With r2SCAN+rVV10, we obtain for Cmmm BiTi8O7(010) on P63mc PbI2(0001) [4H polytype] (remark: this method failed a lab check: work of separation) a separation work of 0.347 J/m^2.
With r2SCAN+rVV10, we obtain for Pm-3m PrB6(111) on P-3m1 Pd3P2S8(0001) (remark: this method failed a lab check: work of separation) a separation work of 0.173 J/m^2.
With r2SCAN+rVV10, we obtain for P4/mmm TaRu(101) on Fm-3m NdSb(100) a separation work of 2.44 J/m^2, a shortest interatomic distance across the interface of 2.77 Å and a contact potential Vc of 0.753 eV.
Calculations on C2/m Ga2O3(100) on a P63/mmc BN(0001) substrate with r2SCAN+rVV10 yield a separation work of 0.379 J/m^2, a shortest interatomic distance across the interface of 3.03 Å and an interfacial dipole energy of 0.132 eV.
With r2SCAN+rVV10, we obtain for P42/mnm MgF2(110) on I41/amd LuPO4(100) a separation work of 0.570 J/m^2, a shortest interatomic distance across the interface of 2.16 Å and an interfacial dipole energy of 0.568 eV.
With r2SCAN+rVV10, we obtain for I41/amd ScVO4(101) on a Fm-3m Na2Se(110) substrate a separation work of 0.760 J/m^2, a shortest interatomic distance across the interface of 2.20 Å and an interfacial dipole energy of -0.102 eV.
With r2SCAN+rVV10, we obtain for Fm-3m SrS(100) on a Pm-3m BaZrO3(100) substrate a separation work of 1.75 J/m^2, a shortest interatomic distance across the interface of 2.60 Å and an interfacial dipole energy of 0.453 eV.
With r2SCAN+rVV10, we obtain for I-42d ZnSnP2(110) on a F-43m BeTe(110) substrate a separation work of 1.53 J/m^2, a shortest interatomic distance across the interface of 2.12 Å and an interfacial dipole energy of 0.117 eV.